Computed values

* bare W(110), reaction Zr(NMe2)4 → C8H23N4Zr* + H* (by C-H scission; Zr(NMe2)4 = tetrakis(dimethylamido)zirconium) at a full inhibitor layer of aniline (bound by aniline → C6H6N* + ½ H2; 2.0 per nm²), 1.48 nm² cell: optB88-vdW//r²SCAN+rVV10 (remark: not checked against measurements; its electronic state is in doubt) surface reaction barrier starting from the adsorbed state 0.64 eV
* a-Si<sub>3</sub>N<sub>4</sub> with 4.3 NH<sub>2</sub>/nm² and 4.3 NH/nm², reaction CHO2* + H2 → HCOOH + H* at a full inhibitor layer of HCOOH (bound by HCOOH + NH2* → CHO2* + NH3; 4.3 per nm²), 1.16 nm² supercell: ωB97M-V//r²SCAN+rVV10 (remark: r2SCAN+rVV10 missed its lab check on layers' densities and losses; its edge-sharing tetrahedra may be unusually reactive; one patch of a glass that a learned potential made; the slab has a lower form) surface reaction barrier starting from the adsorbed state 2.22 eV, ΔE‡ relative to the separated reactants 2.09 eV, reaction energy before product desorption, relative to the separated reactants 0.82 eV, ΔE<sub>rxn</sub> (separated reactants → separated products) 1.03 eV, energy of desorption of the volatile product 0.22 eV
* otherwise H-passivated Ge(110) surface, reaction PH3(g) → PH2* + H* (dissociative adsorption) at two bonded surface atoms (bare Ge and bare Ge), 1.36 nm² surface cell: HSE06-D3(BJ)//r²SCAN+rVV10 with a CCSD(T) cluster correction (remark: r2SCAN+rVV10 missed its lab check on barriers) barrier height referenced to the adsorbed state 1.04 eV, ΔE<sub>TS</sub> with reactants at infinite separation as reference 0.13 eV, ΔE‡_rev 1.87 eV
* Si(100)(2×1) with two H atoms per dimer (one on each Si), etch step (*Si)2(*SiH)Si(NH2) + H2O(g) → (*Si)2Si(NH2)(OH) + *SiH2 (H2O breaking the Si-Si dimer bond), 1.18 nm² surface cell: RPBE//r²SCAN+rVV10 (remark: r2SCAN+rVV10 missed its lab check on barriers) E<sub>act</sub> (adsorbed reactants → TS) 1.52 eV, saddle-point energy relative to the separated-reactant asymptote 1.50 eV, backward activation energy E<sub>a</sub>,b 1.79 eV